{"compound": "MgPt3O6", "space_group": "Cmmm", "method": "MACE-MPA-0 (machine-learned potential)", "volume [Å³/atom]": 12}
{"compound": "rhombohedral BLiSe2", "space_group": "R3m", "method": "DFT-PBE", "remark": "doubtful: the cell is unstable against strain in DFT", "elastic constant C11 [GPa]": 18.58, "elastic constant C12 [GPa]": 108.1, "elastic constant C13 [GPa]": 16.68, "elastic constant C33 [GPa]": 85.55, "elastic constant C44 [GPa]": 8.43}